DFT results

[PBE] trigonal Ti2C(11-20) surface in R-3m, 7.7 Å slab: surface energy = 2.89 J/m2
[PBEsol] intermetallic TaV(100) surface in Cmmm, 6.4 Å slab (remark: doubtful: it includes the strain energy of another functional's geometry): surface energy = 2.86 J/m2
[LDA] NbPS(001) surface in Immm, 18.0 Å slab (remark: doubtful: it includes the strain energy of another functional's geometry): surface energy = 1.56 J/m2
[PBEsol] Ti2RuAl in P4/mmm, (110) surface, 4.4 Å film: surface energy = 2.06 J/m2
[PET-OMat-S (machine-learned potential)] iron nickel boride Fe3NiB2 in Fmm2, (110)-oriented surface, 3.6 Å slab: surface energy = 2.43 J/m2
[PET-OMAD-S (machine-learned potential)] ilmenite ZnSnO3(0001) surface, 4.7 Å slab: surface energy = 0.45 J/m2
[PBE] GeSiO4 in Cmmm, (010) surface, 12.3 Å film (remark: doubtful: it includes the strain energy of another functional's geometry): surface energy = 0.90 J/m2
[r2SCAN+rVV10] TiVCN(110) surface in P4/mmm, 10.4 Å slab (remark: doubtful: it includes the strain energy of another functional's geometry): surface energy = 1.78 J/m2